First-principles data

## GaSb [F4̄3m], Tl on Ga's site at the coherent twin boundary on (111), a rotation twin, charge 0
PBEsol on r²SCAN geometries results
remark: not checked against measurements
E_seg at the site nearest the fault plane, negative for binding: -0.026 eV

## SiC [P6₃mc], Si on C's site at the triple Shockley stacking fault (5,3) on (0001), 4H polytype, Zhdanov numbers counted towards the Si face, charge 0
PBEsol on rescaled r²SCAN geometries (VASP) results
remark: not checked against measurements
ΔE_seg = E(site nearest fault plane) − E(bulk cubic site): 0.006 eV

## Al [Fm3̄m], interstitial N at the intrinsic stacking fault on (111)
r²SCAN (VASP) results
remark: not checked against measurements
ΔE_seg, most favourable site in the fault, negative values favouring segregation: -0.096 eV

## Al₃Sc [Pm3̄m], Fe on Sc's site at the coherent twin boundary on (111)
PBEsol on r²SCAN geometries results
remark: not checked against measurements; the reference site may not be converged
E_seg at the site nearest the fault plane, negative for binding: -0.012 eV
minimum segregation energy among sites near the fault, negative if attractive: -0.200 eV

## Ru [Fm3̄m], Hf on Ru's site at the intrinsic stacking fault on (111)
RPBE on rescaled r²SCAN geometries (VASP) results
remark: not checked against measurements
E_seg at the site nearest the fault plane, negative for binding: 0.448 eV
minimum segregation energy among sites near the fault, negative if attractive: -0.081 eV

## ZnO [P63mc], Se on O's site at the prismatic stacking fault on (11-20), with a shift of 1/2[1-101], charge 0
PBEsol on r²SCAN geometries results
remark: not checked against measurements
E_seg at the site nearest the fault plane, negative for binding: -0.265 eV

## Rh [Fm3̄m], Ta on Rh's site at the coherent twin boundary on (111)
PBEsol on r²SCAN geometries results
remark: not checked against measurements
E_seg at the site nearest the fault plane, negative for binding: -0.050 eV
minimum segregation energy among sites near the fault, negative if attractive: -0.116 eV

## RuAl [Pm3̄m], W on Al's site at the antiphase boundary on (112), with a shift of 1/2[11-1], after sliding sideways from the ideal structure
RPBE on r²SCAN geometries results
remark: not checked against measurements; may be too low, as whole planes slid
E_seg at the site nearest the fault plane, negative for binding: 0.456 eV
minimum segregation energy among sites near the fault, negative if attractive: 0.331 eV

## Mo [Im3̄m], interstitial F at the coherent twin boundary on (112)
RPBE on r²SCAN geometries results
remark: not checked against measurements; may not be converged with the cell's size
ΔE_seg, most favourable site in the fault, negative values favouring segregation: -1.201 eV

## Si [Fd3̄m], Al on Si's site at the coherent twin boundary on (111), charge -1
r²SCAN (VASP) results
remark: not checked against measurements
E_seg at the site nearest the fault plane, negative for binding: -0.025 eV

## Nb [Im3̄m], Sb on Nb's site at the coherent twin boundary on (112), after sliding sideways from the ideal structure
RPBE on r²SCAN geometries results
remark: not checked against measurements; the reference site may not be converged
E_seg at the site nearest the fault plane, negative for binding: -0.076 eV

## Ir [Fm-3m], Sc on Ir's site at the intrinsic stacking fault on (111)
PBEsol on r²SCAN geometries results
remark: not checked against measurements
E_seg at the site nearest the fault plane, negative for binding: -0.369 eV

## Ga_Co defect 0.9 Å beneath the Co/Si-terminated (100) surface of CoSi, Ga relaxes off the site
BEEF-vdW on rescaled rev-vdW-DF2 geometries results
remark: the same calculation in rev-vdW-DF2 missed its lab check on pure metals
energy change on moving the impurity to this site from an equivalent site 4.3 Å below the surface: -1.78 eV

## InP [F4̄3m], As on P's site at the coherent twin boundary on (111), a rotation twin, charge 0
HSE06 on r²SCAN geometries results
remark: not checked against measurements
E_seg at the site nearest the fault plane, negative for binding: -0.001 eV

## GaN [F4̄3m], Sb on Ga's site at the intrinsic stacking fault on (111), charge 0
r2SCAN meta-GGA results
remark: not checked against measurements
E_seg at the site nearest the fault plane, negative for binding: 0.058 eV
minimum segregation energy among sites near the fault, negative if attractive: -0.011 eV
Δγ per 1% of sites (dilute random solution estimate): 2.2 mJ/m²

## InAs [F4̄3m], As vacancy at the intrinsic stacking fault on (111), charge +1
r²SCAN (VASP) results
remark: not checked against measurements; uncertain by about 0.005 eV from the potential step across the fault
dopant segregation energy at the site closest to the fault plane, taken from the side of the polar fault with the lower dopant energy, negative values meaning segregation is favored: -0.020 eV
dopant segregation energy at the most favorable site near the fault, taken from the side of the polar fault with the lower dopant energy, negative values meaning segregation is favored: -0.023 eV